DFT results

| Compound | Symmetry | Case | Functional | Remark | Surface energy [J/m²] |
|---|---|---|---|---|---|
| GaVO₄ (gallium vanadate) | Cmcm, orthorhombic | (110) slab, t_film = 4.6 Å | vdW-DF-C09 | doubtful: it includes the strain energy of another functional's geometry | 0.9 |
| NiMoO₄ (nickel molybdate) | Cmcm, orthorhombic | (110) slab, t_film = 14.1 Å | PET-OMat-S (machine-learned potential) | - | 2.3 |
| AuBi₈Ni₃(0001) | R3̄, rhombohedral | t_film = 3.7 Å | GGA-PBEsol | - | 0.5 |
| FeNi₃Pt₃(112̄0) | R3m, rhombohedral | t_film = 5.3 Å | r²SCAN | - | 2.1 |
| AsCNbZr(112̄0) | P3̄m1, trigonal | t_film = 6.7 Å | GGA-PBEsol | - | 2.4 |
| Fe2Ir | C2/m | (100) surface, 8.3 Å film | HSE | doubtful: it includes the strain energy of another functional's geometry | 2.6 |
| Al₂LaMgPt₄(112̄0) | R3̄m, rhombohedral | t_film = 4.3 Å | HSE | doubtful: it includes the strain energy of another functional's geometry | 1.3 |
| S₃Sc₂Y(112̄0) | P3̄m1, trigonal | t_film = 5.6 Å | SOGGA | doubtful: it includes the strain energy of another functional's geometry | 1.2 |